Simulation summary

SnHfSe3S (space group No. 8) by r2SCAN+D3(BJ) (remark: doubtful) -> electron band mass 0.51 m_0
CrC4 (space group P4/mnc) by DFT (PBEsol) -> ρ 3.644 g/cm^3, mean NN distance 1.543 angstrom, unit-cell parameter a 5.999 angstrom, cell parameter along the c axis 2.533 angstrom, avg. 1NN shell distance (C site) 1.994 angstrom
LuC8 (space group P6/mmm) by r2SCAN+rVV10 -> DOS near EF (about ±0.2 eV) 0.177 states/eV per atom
ScPt2In (space group P4/mmm) by PET-OMAD-S (machine-learned potential) -> bulk elastic modulus 143 GPa
lutetium niobium oxide Lu3NbO7 (space group No. 63) by DFT (PBEsol) -> bulk elastic modulus 157 GPa
CdZn6S7 (space group R3m) by PET-MAD-S 1.6+D3(BJ) (machine-learned potential) -> cell volume per atom 20.0 Å3/atom
zirconium selenide Zr3Se2 (space group No. 139) by DFT-LDA -> cell volume per atom 20.3 Å3/atom
ordered AlP0.75Sb0.25 (space group No. 160) by r2SCAN+SOC -> cell volume per atom 22.6 Å3/atom